Calculated properties

Within transition-state theory on r²SCAN+rVV10, the reaction O-[C5H13O2Si]* + MoOCl4 → O-MoOCl3* + [C5H13O2Si]Cl at a full inhibitor layer of trimethoxy(propyl)silane (bound by Si(nPr)(OMe)3 + H* → SiC5H13O2* + CH4O; 2.8 per nm²) on OH-terminated amorphous SiO2 (4.1 OH nm⁻²) (1.45 nm² periodic slab, gas held at 10 Pa) (remark: not checked against measurements; one patch of a glass that a learned potential made; the slab has a lower form; with estimated vibrations) is found to have a kB T² d ln k/dT for the reaction from the adsorbed state at 400 °C of 1.84 eV, a log10 A (s⁻¹), reaction from the adsorbed state, 400 °C of 11.7, a log10 of the surface reaction rate constant relative to the adsorbed state, k in s⁻¹, T = 400 °C of -2.1, a log10 of the reverse rate constant in s⁻¹ at 400 °C of 2.7 and a log10 of the reaction probability at 400 °C of -15.7.